First-principles data

Compound	System	Method	Remark	Result
an isolated pair of neutral La and Bi atoms	lowest electronic state found, head-on collision, by centre-of-mass energy	scalar-relativistic MP2	not checked against measurements; lacks spin-orbit coupling, which matters here	distance of closest approach at 1 eV 2.252 Å; distance of closest approach at 3 eV 2.159 Å; distance of closest approach at 10 eV 1.956 Å; distance of closest approach at 30 eV 1.693 Å; distance of closest approach at 100 eV 1.358 Å
isolated neutral Co–Co atom pair	head-on impact, CM-frame energies, lowest electronic state obtained	scalar-relativistic r²SCAN	not checked against measurements; r2SCAN's free Co atom has a configuration that isn't the lowest in CCSD(T)	distance of closest approach at 1 eV 1.569 Å; distance of closest approach at 3 eV 1.483 Å; distance of closest approach at 10 eV 1.325 Å; distance of closest approach at 30 eV 1.136 Å; distance of closest approach at 100 eV 0.914 Å; distance of closest approach at 300 eV 0.712 Å